Computed values

SrCa2Al in P4mm, (110) surface, 10.9 Å film
functional: HSE06 hybrid DFT
remark: doubtful: it includes the strain energy of another functional's geometry
surface energy: 0.51 J/m²

hexagonal AlB2 (aluminium diboride) in No. 191, (10-11) slab, t_film = 14.2 Å
functional: optB88-vdW
density of states within about 0.2 eV of the Fermi level: 0.086 states/eV per atom

orthorhombic magnesium germanium nitride in No. 33, substitutional Bi impurity at the Ge site, substitution level 1/8
functional: PET-OMat-S (machine-learned potential)
substitution energy: 3.95 eV

trigonal AlGeTe3 in No. 162, ultrathin sheet, layer count 2
functional: r2SCAN meta-GGA
ionization potential: 5.49 eV

tetragonal intermetallic Mg2Pd9In in No. 123, substitutional Sn impurity at the In site, substitution level 1/4
functional: r2SCAN meta-GGA
lattice constant a: 3.971 Å
lattice constant c: 11.77 Å
mean distance from the doped site to its 12 nearest neighbours: 2.810 Å
change in volume per atom: 0.012 %

Mg2YAs2 in P-3m1, (0001) surface, 13.7 Å film
functional: BEEF-vdW
work function: 2.64 eV

CdHg2S2Se in Cmc21, Cl substituting for Se, 1 in 6
functional: r2SCAN meta-GGA
substitution energy: -0.21 eV

Sr2PbO4-type dicadmium stannate, substitutional Zr impurity at the Sn site, substitution level 1/4
functional: DFT (PBEsol)
theoretical widest gap near the Fermi level: 0.810 eV
theoretical gap between filled and empty levels: 0.810 eV

rhombohedral Sr3In3SnGe2H3 in No. 146
functional: r2SCAN meta-GGA
density: 5.283 g/cm³
mean distance to the nearest neighbour: 2.292 Å
lattice constant a: 7.813 Å
lattice constant c: 15.60 Å
mean distance from Ge to its 3 nearest neighbours: 2.660 Å
mean distance from Sn to its 3 nearest neighbours: 2.809 Å

Cs3HSe2O8 phase III
functional: LAK
remark: doubtful: it includes the strain energy of another functional's geometry
energy of formation: -1.44 eV per atom

triclinic copper vanadium fluoride CuV2F12 in No. 2, ultrathin sheet, layer count 2
functional: rVV10
cleavage energy: 0.24 J/m²

intermetallic NbPt, slab cut parallel to the (100) plane, ca. 9 Å thick
functional: optB88-vdW
density of states within about 0.2 eV of the Fermi level: 1.042 states/eV per atom